DFT results

PBE0-D3(BJ)//ωB97X-D3(BJ) predicts that gaseous VI (name: vanadium monoiodide) (remark: not checked against measurements; a ground state's spin is unsure) has an adiabatic electron affinity of 1.07 eV.
CCSD(T)//ωB97X-D3(BJ) gives gaseous IrOI (name: iodooxoiridium) (remark: not checked against measurements; a ground state's spin is unsure; spin-contaminated) an adiabatic electron affinity of 2.70 eV.
PBE0-D3(BJ)//ωB97X-D3(BJ) predicts that gaseous HfF4(thf) (name: tetrafluoro(tetrahydrofuran)hafnium) (remark: not checked against measurements; the ion is at best metastable; a dipole-bound anion wouldn't show in this basis) has an adiabatic electron affinity of -0.40 eV.
CCSD(T)//ωB97X-D3(BJ) gives gaseous GaMe2Et (name: ethyldimethylgallium) (remark: not checked against measurements; the ion is at best metastable) an adiabatic electron affinity of -0.09 eV and a vertical photodetachment energy of the anion of 0.67 eV.
B2GP-PLYP-D3(BJ)//ωB97X-D3(BJ) predicts that gaseous HfCpH2 (name: (cyclopentadienyl)dihydridohafnium) (remark: not checked against measurements; a ground state's spin is unsure) has an adiabatic electron affinity of 0.43 eV and a vertical photodetachment energy of the anion of 0.54 eV.
ωB97M-V//ωB97X-D3(BJ) predicts that gaseous SeHCl (name: chlorohydridoselenium) has an adiabatic electron affinity of 1.69 eV.
B2GP-PLYP-D3(BJ)//ωB97X-D3(BJ) gives gaseous ZrF2(OH)2 (name: difluorodihydroxozirconium) (remark: not checked against measurements; the ion is at best metastable; a dipole-bound anion wouldn't show in this basis) an adiabatic electron affinity of -0.13 eV.
PBE0-D3(BJ)//ωB97X-D3(BJ) gives gaseous TeO2Cl2 (name: dichlorodioxotellurium) (remark: this method's mean absolute error is over its lab check's limit) an adiabatic electron affinity of 3.52 eV.